Computed values

Q: What does r²SCAN give for the GeSi₇(110) surface [P4̄3m] (terminated by 4 Si over GeSi₃)?
A: The work function is 5.15 eV.

Q: What does PBE0 give for La on Hf's site next to Sc on Hf's site in HfO2 [Pca21] (remark: the host may rearrange around La_Hf–Sc_Hf(+2); the host may rearrange around La_Hf–Sc_Hf(+1))?
A: The transition level above valence band (+2/+1) is 0.79 eV.

Task: estimate the r²SCAN result for a V_Ti⁰ center in BaSr₃Ti₄O₁₂ [P4/mmm] (site 2h at 0.5 0.5 0.13, Ti-rich).
Answer: change of net moment 0.0 μB

Task: estimate the r²SCAN result for the (10-11) surface of LiCa3OsO6 [R-3c] (ending in half a plane of LiCa over O, from the bulk band edges).
Answer: ionization potential 4.05 eV

Q: What does r2SCAN with HSE06 band edges give for a Seᵢ center in Zn₈Se₇S [F4̄3m]?
A: The transition level above valence band (+2/+1) is 0.12 eV, the transition level below conduction band (+2/+1) is 2.35 eV, the transition level above valence band (+1/0) is 0.41 eV and the transition level below conduction band (+1/0) is 2.06 eV.

Q: What does r²SCAN give for the GdRu₂Al₁₀(110) surface [Cmcm] (terminated by 3 Al over 2 Al)?
A: The work function is 4.00 eV.

Q: What does HSE give for the Oᵢ–Ti_Zr complex in monoclinic ZrO₂?
A: The net spin moment (charge +2) is 0 μB, the net spin moment (charge +1) is 1 μB, the net spin moment (charge 0) is 0 μB and the net spin moment (charge -2) is 0 μB.

Q: What does HSE give for the Hᵢ–N_O complex in anatase (TiO₂) (remark: the host may rearrange around N_O–H_i(+8); N_O–H_i(+8) may not be converged; the host may rearrange around N_O(+7); N_O(+7) may not be converged)?
A: The binding energy (positive if they attract) (N_O(+7) + H_i(+1) → N_O–H_i(+8)) is -0.44 eV.

Task: estimate the r²SCAN result for the Ni₇Ir(110) surface [Fm3̄m] (terminated by 4 Ni over Ni₃Ir and, on the other side, terminated by Ni₃Ir over 4 Ni).
Answer: mean surface energy 2.50 J/m² and mean tensile surface stress averaged over directions 1.9 N/m

Q: What does r2SCAN+U give for the GdTi₂O₅(100) surface [Pbam] (terminated by 2 O over Gd)?
A: The moment within spheres of topmost atoms (Gd) is 6.79 μB and the moment within spheres of topmost atoms (Ti) is 0.47 μB.

Q: What does r2SCAN+rVV10 give for the K₃SbSe₃(110) surface [P2₁3] (terminated by K over Se and 2 Se)?
A: The filled surface states above valence top is 0.11 eV and the tensile surface stress averaged over directions is -0.1 N/m.

Task: estimate the r2SCAN+rVV10 result for the (100) surface of HfZrSe4 [C2/m] (ending in 2 Se over HfZr).
Answer: cleavage energy 17.8 meV/Å² and tensile surface stress averaged over directions 0.0 N/m